Simulation summary

substrate-free HfO2 film 2 cation layers thick, cut parallel to the (001) plane of the tetragonal P42/nmc crystal, indices defined for lattice constants 3.6, 3.6, 5.2 Å, nothing adsorbed, not allowed to lower its symmetry
functional: r²SCAN on r²SCAN+rVV10 geometries
remark: not checked against measurements
energy of the crystal that it was cut from relative to the bulk monoclinic (P21/c) phase: 147.5 meV per cation